LDA predicts that Ta3NbC4 in Pmm2 (+1.5% uniaxial strain along [001], other dimensions held) has a D(E) averaged from about 0.2 eV below to about 0.2 eV above E_F of 0.808 states/eV per atom, an E_strain of 4.263 meV per atom and a stress along the uniaxial loading direction (positive for tension) of 7.992 GPa.